Within PET-OMat-S (machine-learned potential), ZrTiMoN3 (space group P312) is found to have a formation energy of -1.13 eV per atom.